First-principles data

At the DFT-r2SCAN level, Cd3STe2 (Cm) (+2.4% biaxial strain in the (001) plane, other dimensions held) shows a direction-averaged hole mass mh (harmonic mean) of 0.230 m0, an elastic strain energy of 10.07 meV/atom and a ⟨σ∥⟩ (tension positive) of 2.226 GPa.

According to DFT-PBEsol, CO6Si2 (C222) (2.5 GPa) (remark: doubtful) has a direction-averaged hole mass mh (harmonic mean) of 2.304 m0.

According to DFT-PBEsol, Cd2MgTe3 (P3m1) (lattice fixed to that of MgZn2Te3) has a direction-averaged hole mass mh (harmonic mean) of 0.273 m0.

At the r2SCAN+rVV10 level, GeS2Sb2Te2 (R3m) shows a direction-averaged hole mass mh (harmonic mean) of 1.155 m0.

At the PBEsol+D3 level, CuH2NaO2 (C2) shows a direction-averaged hole mass mh (harmonic mean) of 2.678 m0.

According to DFT-PBE, GeSeSnTe (R3m) (remark: doubtful) has a direction-averaged hole mass mh (harmonic mean) of 0.170 m0.

According to revPBE+D3(BJ), Al2AsInSb2 (P3m1) has a direction-averaged hole mass mh (harmonic mean) of 0.129 m0.

At the PW91 level, LaO3Y (P3m1) (remark: doubtful) shows a direction-averaged hole mass mh (harmonic mean) of 1.235 m0.